[r²SCAN+rVV10] AgAu2GeS4 (space group I222): calculated band gap of the monolayer = 0.00 eV
[DFT-HSE06] Ag(NO3)2 (space group P21/c): calculated band gap of the monolayer = 1.81 eV